With TASK, we obtain for extra O atom at an interstitial site near the amorphous HfO₂/amorphous In₃GaZn₂O₈ interface (1.8 Å into the amorphous In3GaZn2O8 from interface 1, bonded to 1 Hf + 1 In + 1 O at charge +2, bonded to 2 Hf + 1 Zn at charge -2) (remark: one site in one model; one charge is only metastable; the glass itself may hold the carrier; its depth differs with its charge; the same calculation in HSE06 missed its lab check) a transition level above valence band of amorphous In3GaZn2O8 (+1/0) of -0.55 eV.